First-principles data

Task: estimate the r2SCAN result for Hf4Ru5Ga (space group P4/mmm).
Answer: electrons per atom (filled shells, Ga 4p) 2.1 and band centre from the Fermi level (filled shells, Ga 4p) -3.59 eV

Task: estimate the r2SCAN result for InAuPd<sub>2</sub> (space group Fm-3m, cubic).
Answer: colour CIELAB (L*) 78, colour CIELAB (a*) 2, colour CIELAB (b*) 8 and colour CIELAB (C*) 8

Task: estimate the r2SCAN+rVV10 result for FrIn3Br8 (space group P-3m1).
Answer: electron mass (in the ab plane) 0.32 m_e and electron mass (along c) 1.5 m_e

Task: estimate the r2SCAN+U result for CuPbCa<sub>2</sub>F<sub>8</sub> (space group P-1, triclinic).
Answer: magnetisation 0.069 T

Task: estimate the r2SCAN+rVV10 result for Ta2PdS5 (space group Cmcm).
Answer: plasma frequency 0.27 eV, rms Fermi velocity 1.40 ×10⁵ m/s, lowest plasma frequency 0.11 eV, highest plasma frequency 0.42 eV and resistivity times mean free path along best axis 467 ×10⁻¹⁶ Ω m²

Task: estimate the r2SCAN result for Sn<sub>4</sub>Zr<sub>6</sub>Y (space group R-3m, rhombohedral).
Answer: states at the Fermi level 0.83 per eV per atom

Task: estimate the r2SCAN result for Al<sub>8</sub>CuIr<sub>2</sub> (space group Immm, orthorhombic).
Answer: states at the Fermi level 0.18 per eV per atom

Q: What does r2SCAN give for AlInAg<sub>2</sub> (space group P4/mmm, tetragonal)?
A: The mean Bader charge (Ag) is -0.54 e, the mean Bader charge (In) is 0.12 e and the mean Bader charge (Al) is 0.97 e.